Calculated properties

Pb2NiF6 in P-3, on the lattice of Sn2NiF6 by rVV10 (remark: without LO-TO splitting) => highest-frequency Γ mode without LO–TO splitting 406 cm-1
BaGa2Te4 in Cccm by PET-OMat-S (machine-learned potential) (remark: without LO-TO splitting) => highest-frequency Γ mode without LO–TO splitting 223 cm-1
Pt<sub>3</sub>TiZr<sub>2</sub>GeSi<sub>2</sub> in Imm2, +0.75% shear, axes [010] and [001] by PBEsol (remark: without LO-TO splitting) => highest-frequency Γ mode without LO–TO splitting 336 cm-1
FeNbO4 in Pnc2 by HSE06 (remark: not the ground state; without LO-TO splitting) => highest-frequency Γ mode without LO–TO splitting 861 cm-1; vs measured: FeNbO4 (monoclinic, P2/c): highest zone-centre phonon 818 cm⁻¹ (Ag, highest Raman-active mode, Raman spectroscopy)
Y<sub>2</sub>Si<sub>3</sub> in Fdd2 by PET-OMAD-S (machine-learned potential) (remark: without LO-TO splitting) => highest-frequency Γ mode without LO–TO splitting 330 cm-1
MoP<sub>2</sub> in Cmc2<sub>1</sub>, ε = -1.5% along [100], all other strain components zero by HSE06 (remark: without LO-TO splitting) => highest-frequency Γ mode without LO–TO splitting 564 cm-1
Al<sub>2</sub>In<sub>2</sub>PAs<sub>3</sub> in P-4m2 by PBEsol+D3(BJ)-ATM (remark: without LO-TO splitting) => highest-frequency Γ mode without LO–TO splitting 375 cm-1
InAu<sub>3</sub>Sc<sub>4</sub> in R-3m, under biaxial strain of +1% in the (10-10) plane by r2SCAN (remark: without LO-TO splitting) => highest-frequency Γ mode without LO–TO splitting 221 cm-1
BiAg<sub>2</sub>Ni<sub>3</sub> in P-6m2 by PBEsol (remark: without LO-TO splitting) => highest-frequency Γ mode without LO–TO splitting 256 cm-1
TaNb2W2Mo in Cmmm by PBEsol (remark: without LO-TO splitting) => highest-frequency Γ mode without LO–TO splitting 241 cm-1
Rb2CsNbO4 in I-42m by HSE06 (remark: without LO-TO splitting) => highest-frequency Γ mode without LO–TO splitting 827 cm-1
IrW<sub>3</sub> in Pm-3n by r2SCAN (remark: without LO-TO splitting) => highest-frequency Γ mode without LO–TO splitting 251 cm-1
GaInNa<sub>2</sub>Te<sub>4</sub> in I-4 by PET-OMAD-S (machine-learned potential) (remark: without LO-TO splitting) => highest-frequency Γ mode without LO–TO splitting 207 cm-1
ordered W<sub>0.5</sub>Mo<sub>0.5</sub>Pt in P4/mmm by PET-OMat-S (machine-learned potential) (remark: without LO-TO splitting) => highest-frequency Γ mode without LO–TO splitting 207 cm-1
MoCo<sub>2</sub>Nb<sub>2</sub>Ta in Cmmm by PBEsol (remark: without LO-TO splitting) => highest-frequency Γ mode without LO–TO splitting 261 cm-1
A15 V3Au in Pm-3n, -1.6% biaxial strain in the (110) plane by PET-MAD-S 1.6 (machine-learned potential) (remark: without LO-TO splitting) => highest-frequency Γ mode without LO–TO splitting 264 cm-1